When O on N's site next to a vacancy of N in Si2N2O in Cmc21 (charge -1, spin 1/2, about C1 symmetry, nucleus: Si with 1 O at 1.65 Å, 2 N at 1.75 to 1.77 Å and 1 Si at 2.25 Å, 2.25 Å from the atom with the most spin) is calculated with DD-PBE0 on HSE06 geometries, the N↑ − N↓ in the atom's Voronoi cell is 0.071 electrons.

When B_C-V_C in diamond (C) (charge 0, spin 1/2, about Cs symmetry, nucleus: C with 3 C at 1.50 to 1.51 Å, 2.67 Å from the atom with the most spin) is calculated with r2SCAN on HSE06 geometries (remark: may be spin-contaminated), the N↑ − N↓ in the atom's Voronoi cell is -0.203 electrons.

When a vacancy of C next to interstitial H in 3C-SiC in F-43m (3C polytype, charge 0, spin 1/2, about C2v symmetry, nucleus: C with 4 Si at 1.87 to 1.89 Å, 1.87 Å from the atom with the most spin, mean of 4 alike) is calculated with r2SCAN on HSE06 geometries, the N↑ − N↓ in the atom's Voronoi cell is 0.017 electrons.

When the point defect V_O in m-HfO2 (charge -1, spin 1/2, on the O site with 4 Hf at a mean 2.20 Å, about C1 symmetry, nucleus: Hf with 6 O at 2.09 to 2.21 Å, 3.26 Å from the atom with the most spin) is calculated with r2SCAN on HSE06 geometries, the N↑ − N↓ in the atom's Voronoi cell is 0.195 electrons.

We ran PBEsol on HSE06 geometries on vanadium in an interstitial position in Si (charge 0, spin 5/2, about Td symmetry, nucleus: Si with 4 Si at 2.35 to 2.40 Å and 1 V at 2.72 Å, 2.72 Å from the atom with the most spin, mean of 6 alike) (remark: the ground state is unsure) and found that its N↑ − N↓ in the atom's Voronoi cell is 0.100 electrons.

When the point defect Ti_Hf in ordered Hf0.5Zr0.5O2 in Pc (polar orthorhombic phase, Hf and Zr in alternate (001) planes, charge +2, spin 1, about C1 symmetry, nucleus: Zr with 7 O at 2.10 to 2.23 Å, 2.19 Å from the atom with the most spin) is calculated with DD-PBE0 on HSE06 geometries (remark: a lower, rearranged state exists), the N↑ − N↓ in the atom's Voronoi cell is -0.012 electrons.

We ran r2SCAN on HSE06 geometries on the point defect Cr_Si in alpha-quartz SiO2 in P3221 (charge 0, spin 1, about C2 symmetry, nucleus: Cr with 4 O at 1.74 Å, part of the defect and with the most spin) and found that its N↑ − N↓ in the atom's Voronoi cell is 1.776 electrons.

When the point defect V_O in zircon-type HfSiO4 (charge -1, spin 1/2, about Cs symmetry, nucleus: Si with 4 O at 1.59 to 1.64 Å, 3.16 Å from the atom with the most spin) is calculated with r2SCAN on HSE06 geometries (remark: this charge is never the stable one), the N↑ − N↓ in the atom's Voronoi cell is 0.008 electrons.

When P_Si-V_Si in zinc-blende Si0.5Ge0.5 (an ordered alloy, charge 0, spin 1/2, about C1 symmetry, nucleus: Si with 4 Ge at 2.39 to 2.42 Å, 5.91 Å from the atom with the most spin) is calculated with HSE (remark: the ground state is unsure), the N↑ − N↓ in the atom's Voronoi cell is 0.030 electrons, the integrated s spin density inside the atomic PAW sphere is 0.002 electrons, the Np↑ − Np↓ in the atom's PAW sphere is 0.012 electrons and the integrated d spin density inside the atomic PAW sphere is 0.001 electrons.

When the point defect V_Si in beta-Si3N4 (charge 0, spin 1, about Cs symmetry, nucleus: Si with 4 N at 1.73 to 1.74 Å, 4.38 Å from the atom with the most spin, mean of 2 alike) is calculated with r2SCAN on HSE06 geometries, the N↑ − N↓ in the atom's Voronoi cell is 0.002 electrons.

We ran DD-PBE0 on HSE06 geometries on a vacancy of O in hexagonal La2O3 in P-3m1 (charge -1, spin 1/2, on the O site with 6 La at a mean 2.73 Å, about C3v symmetry, nucleus: La with 6 O at 2.34 to 2.73 Å, 6.13 Å from the atom with the most spin, mean of 3 alike) (remark: this charge is never the stable one; the defect's images may have set the spin's place) and found that its N↑ − N↓ in the atom's Voronoi cell is -0.004 electrons.

We ran PBEsol on HSE06 geometries on the point defect Mg_Sn in cassiterite (SnO2) (charge -1, spin 1/2, about Cs symmetry, nucleus: Sn with 6 O at 2.02 to 2.09 Å, 4.78 Å from the atom with the most spin, mean of 2 alike) and found that its N↑ − N↓ in the atom's Voronoi cell is -0.001 electrons.

When the point defect V_O in rutile TiO2 (charge +1, spin 1/2, about Cs symmetry, nucleus: Ti with 6 O at 1.87 to 2.02 Å, 2.82 Å from the atom with the most spin) is calculated with PBEsol on HSE06 geometries (remark: the defect's images may have set the spin's place; its structure isn't quite that of the measured centre), the N↑ − N↓ in the atom's Voronoi cell is 0.146 electrons.